Computed values

With r²SCAN, we obtain for chalcopyrite ZnSiAs₂ [#122] a ⟨q_Bader⟩(Zn) of 0.59 e, a ⟨q_Bader⟩(Si) of 1.32 e and a ⟨q_Bader⟩(As) of -0.96 e. Calculations on monoclinic CsPdI₂Br₆ [#5] with r²SCAN+rVV10 yield a ⟨q_Bader⟩(Cs) of 0.88 e, a ⟨q_Bader⟩(Pd) of 0.65 e, a ⟨q_Bader⟩(I) of 0.22 e and a ⟨q_Bader⟩(Br) of -0.33 e. Calculations on monoclinic Zr₂AgIn₂ [#12] with r²SCAN yield a ⟨q_Bader⟩(Zr) of 0.89 e, a ⟨q_Bader⟩(Ag) of -0.81 e and a ⟨q_Bader⟩(In) of -0.48 e. With r²SCAN, we obtain for hexagonal La₂Mn₃Cu₉As₇ [#174] a ⟨q_Bader⟩(La) of 1.58 e, a ⟨q_Bader⟩(Mn) of 0.95 e, a ⟨q_Bader⟩(Cu) of 0.10 e and a ⟨q_Bader⟩(As) of -0.99 e. With r²SCAN, we obtain for monoclinic GeSiON₂ [#4] a ⟨q_Bader⟩(Ge) of 2.31 e, a ⟨q_Bader⟩(Si) of 3.25 e, a ⟨q_Bader⟩(O) of -1.51 e and a ⟨q_Bader⟩(N) of -2.02 e. With r²SCAN, we obtain for orthorhombic Ta₃CoB₇ [#63] a ⟨q_Bader⟩(Ta) of 1.57 e, a ⟨q_Bader⟩(Co) of 0.20 e and a ⟨q_Bader⟩(B) of -0.70 e. With r²SCAN, we obtain for Sr2AgCuSe2F2 [P-4m2] a ⟨q_Bader⟩(Ag) of 0.19 e, a ⟨q_Bader⟩(Sr) of 1.63 e, a ⟨q_Bader⟩(Cu) of 0.36 e, a ⟨q_Bader⟩(Se) of -1.04 e and a ⟨q_Bader⟩(F) of -0.87 e. With r²SCAN, we obtain for rhombohedral Pd₄ZnAl₃ [#166] a ⟨q_Bader⟩(Pd) of -1.48 e, a ⟨q_Bader⟩(Zn) of 0.44 e and a ⟨q_Bader⟩(Al) of 1.82 e. Calculations on orthorhombic YRh₆In₅ [#65] with r²SCAN yield a ⟨q_Bader⟩(Y) of 1.65 e, a ⟨q_Bader⟩(Rh) of -0.78 e and a ⟨q_Bader⟩(In) of 0.60 e. With r²SCAN, we obtain for triclinic Y₃RhAu [#2] a ⟨q_Bader⟩(Y) of 1.47 e, a ⟨q_Bader⟩(Rh) of -2.32 e and a ⟨q_Bader⟩(Au) of -2.08 e. With r²SCAN, we obtain for orthorhombic Ti₅Ir₆In [#65] a ⟨q_Bader⟩(Ti) of 1.57 e, a ⟨q_Bader⟩(Ir) of -1.41 e and a ⟨q_Bader⟩(In) of 0.59 e. Calculations on orthorhombic SrNbO₃ [#63] with r²SCAN yield a ⟨q_Bader⟩(Sr) of 1.60 e, a ⟨q_Bader⟩(Nb) of 2.44 e and a ⟨q_Bader⟩(O) of -1.35 e.